First-principles data

r2SCAN meta-GGA gives Ni$_2$CrB$_4$ [No. 71] a formation enthalpy of -0.29 eV/atom.
r2SCAN meta-GGA predicts that BaPt5Si2 [Immm] has a formation enthalpy of -0.82 eV/atom.
r²SCAN+rVV10 predicts that ZnSr$_2$Sb$_2$ [No. 72] has a formation enthalpy of -1.02 eV/atom.
r²SCAN+U gives Fe$_2$Sr$_3$O$_8$ [No. 166] a formation enthalpy of -2.07 eV/atom.
r2SCAN meta-GGA gives Sn$_2$Ga$_2$Sr [No. 139] a formation enthalpy of -0.31 eV/atom.
r2SCAN meta-GGA predicts that Na4CeIn3S8 [R-3m] has a formation enthalpy of -1.32 eV/atom.
r2SCAN meta-GGA gives InPd$_4$Sr [No. 216] a formation enthalpy of -0.53 eV/atom.
r2SCAN meta-GGA predicts that V$_2$Y$_3$N$_6$ [No. 139] has a formation enthalpy of -1.57 eV/atom.
r2SCAN meta-GGA predicts that SnAlNi$_6$ [No. 123] has a formation enthalpy of -0.27 eV/atom.
r2SCAN meta-GGA predicts that CaCoGa4 [Pmma] has a formation enthalpy of -0.38 eV/atom.
r2SCAN meta-GGA gives SnAuY [No. 186] a formation enthalpy of -0.91 eV/atom.
r2SCAN meta-GGA predicts that ZnPd$_3$B [No. 65] has a formation enthalpy of -0.34 eV/atom.